Relaxed structures from a DFT study of the aqueous cleavage of the Si-O bond of Si(OH)3-OAl(OH)3⁻ (a cluster model of a silicate of Al) by HF; 3 further explicit waters

They can include metastable forms and fragments. Learned potentials proposed many of the starting structures.

An intermediate (1 Al, 1 F, 13 H, 10 O and 1 Si atoms, charge -1, singlet), relaxed in B3LYP-D4 in a continuum of water:
26
pbc="F F F"
O -1.998 1.661 -0.342
Al -1.5 -0.028 -0.546
O -2.773 -1.216 -0.235
O -0.856 -0.184 -2.195
O -0.323 -0.308 0.694
Si 1.195 -0.526 1.182
O 1.785 1.112 0.331
O 1.683 0.215 2.596
O 2.315 -1.251 0.174
F 0.873 -2.028 1.998
O 0.007 3.036 0.763
O 1.563 0.945 -2.304
O -1.555 -3.261 1.191
H -2.533 2.078 -1.031
H -3.427 -1.394 -0.923
H -0.83 -1.076 -2.567
H -0.78 2.605 0.321
H 1.542 -0.334 3.38
H 2.374 -2.208 0.301
H 1.777 1.04 -0.671
H 1.169 1.879 0.533
H 0.192 3.834 0.244
H 2.189 0.315 -2.691
H 0.671 0.489 -2.337
H -0.729 -2.82 1.466
H -2.031 -2.573 0.667
